Simulation summary

fluorinated wurtzite ZnO(10-10), with 11.9 F per nm², surface Zn atom (bonded to 2 F and O, and to Cl of the adsorbate; 1.2 Å below the adsorbate-free surface's top heavy atom) beside reacted SiMe3Cl (split into C3H9Si (on F) and Cl (on Zn)), coverage 0.75 per nm² by PBEsol ΔSCF on r2SCAN+rVV10 geometries (remark: its lab check passed, but had no case like this; the surface is metastable, as it has a lower form; its calibration, in a metal, may not carry over; other products may be lower) → Zn 2p3/2 core ionization energy (relative to the vacuum level of the surface with no adsorbate, calibrated using one experimental peak) 1028.38 eV